Simulation summary

* In7Te10 (No. 155), temperature: 300, grain: 50: Boltzmann equation in PET-OMAD, on a structure that the potential relaxed and DFT didn't mean lattice thermal conductivity in grains of 50 nm at 300 K by the Boltzmann equation in a learned potential 0.26 W/(m K)
* CoRu3 (No. 194), (10-10) surface, no spin: DFT-LDA surface energy 3.48 J/m²
* YZn3Ga (I4mm): r2SCAN, harmonic top of the phonon spectrum by r2SCAN 260 cm⁻¹, lowest phonon among the waves that double the cell (negative if imaginary) by r2SCAN 59 cm⁻¹, ratio of the lowest phonon gap's upper edge to its lower (1 if there is no gap) by r2SCAN 1.16, harmonic heat capacity per volume at 298 K by r2SCAN 2.228 MJ/(m³·K)
* GaRuO4 (Cmmm): r2SCAN meta-GGA net moment 0.00 μB per atom
* Mn2Fe5Al (R-3m), (11-20) surface: r2SCAN meta-GGA work function 4.39 eV
* PbGa2O4 (No. 40), temperature: 300: Boltzmann equation in the hybrid HSE06 mean lattice thermal conductivity at 300 K by the Boltzmann equation in HSE06 0.987 W/(m K), lattice thermal conductivity in its worst direction at 300 K by the Boltzmann equation in HSE06 0.85 W/(m K), ratio of the best direction's lattice thermal conductivity to the worst's at 300 K by the Boltzmann equation in HSE06 1.31, mean width of the phonons, as a share of their frequency, at 300 K by the Boltzmann equation in HSE06 5.78 %, share of the lattice thermal conductivity that is tunnelling between modes at 300 K by the Boltzmann equation in HSE06 32.92 %
* BiMg2InN4 (No. 31), (010) surface: r2SCAN meta-GGA ionization potential 5.16 eV
* TaMo2B2 (No. 127), (100) surface: r2SCAN meta-GGA surface energy 3.06 J/m²
* lithium aluminum disulfide (LiAlS2) (No. 33), (010) surface: r2SCAN meta-GGA surface energy 0.65 J/m²
* Sc4Bi3Se (No. 65): r2SCAN meta-GGA bulk modulus 68 GPa
* CdRuO4 (No. 2): r2SCAN meta-GGA net moment 0.00 μB per atom
* beryllium telluride (BeTe) (No. 216), temperature: 300: Boltzmann equation in PBEsol mean lattice thermal conductivity at 300 K by the Boltzmann equation in PBEsol 84.52 W/(m K), lattice thermal conductivity in its worst direction at 300 K by the Boltzmann equation in PBEsol 84.52 W/(m K), ratio of the best direction's lattice thermal conductivity to the worst's at 300 K by the Boltzmann equation in PBEsol 1.00, mean width of the phonons, as a share of their frequency, at 300 K by the Boltzmann equation in PBEsol 0.16 %, share of the lattice thermal conductivity that is tunnelling between modes at 300 K by the Boltzmann equation in PBEsol 0.25 %